{"formula": "(101) Ga9Zn2La3 surface", "sg": "Immm", "xc": "r2SCAN", "electron work function [eV]": 3.59}
{"formula": "(101) orthorhombic NiMnGe surface", "xc": "r2SCAN", "electron work function [eV]": 4.33}
{"formula": "(31-1) Mo2V2C3 surface", "sg": "C2/m", "xc": "r2SCAN", "electron work function [eV]": 4.21}
{"formula": "Ni2Ir", "sg": "Immm", "case": "(015) surface", "xc": "r2SCAN", "electron work function [eV]": 4.95}